Simulation summary

Zr on Al's site next to a vacancy of Al in wurtzite AlN (P63mc) (charge +1, spin 3/2, about Cs symmetry) was studied in PBEsol on HSE06 geometries (remark: the ground state is unsure), where its net spin on all the Al atoms equals 0.07 electrons, its net spin on all the N atoms equals 2.93 electrons and its net spin on all the Zr atoms equals 0.00 electrons.
Within HSE06 hybrid DFT, Ca on Al's site next to Mg on Al's site in α-Al2O3 (R-3c) (charge -1, spin 1/2, about C1 symmetry) is found to have a net spin on all the Al atoms of -0.01 electrons, a net spin on all the Ca atoms of 0.02 electrons, a net spin on all the Mg atoms of 0.00 electrons and a net spin on all the O atoms of 1.00 electrons.